Computed values

Within RPBE//rev-vdW-DF2, CH3OH adsorbed on Ir(111) precovered with 1.9 (Cp) per nm² (1.61 nm² cell) (remark: the same calculation in rev-vdW-DF2 missed its lab check on clean surfaces; the layer has a lower arrangement that the search missed; the clean surface's cell may differ in width; it binds differently on the clean surface) is found to have a coverage-induced change in adsorption energy from the clean surface (positive if weaker) of 0.02 eV.
Si-precovered Rh(211) (4.5 Si per nm²) with adsorbed RhCl(PF3)2 (lateral cell area: 1.78 nm²) was studied in rev-vdW-DF2 (remark: this method missed its lab check on clean surfaces; a bond is so stretched that an adsorbate may be little more than its pieces; it may split as it lands; an adsorbed state may be short-lived), where its coverage-induced change in adsorption energy from the clean surface (positive if weaker) equals 0.05 eV.